r2SCAN+SOC predicts that RbCdSbBr6 [P312] has an atomic volume of 38.3 Å3/atom.